DFT results

According to r2SCANh, LiV2F6 (No. 136) has a largest atomic moment of 1.91 μB and a magnetisation of 0.58 T. According to PBE+U, FeCrO3 (No. 148) has a largest atomic moment of 3.81 μB, a magnetisation of 0.45 T and a lead of parallel spins over the best other order of -137 meV per magnetic atom.